First-principles data

According to r2SCAN, H_i in diamond-cubic germanium in Fd-3m (C_3v configuration in the -1 charge state, lattice constants fixed at measured values) (remark: the cell may be too small) has a bond length H-Ge (at the defect, 64-site cell, one k-point) of 1.641 Å and a net spin moment of 0 μB.